DFT-r2SCAN run on Au8 Cu3 Mn1 in C2/m finished: ΔE_f = -0.10 eV/atom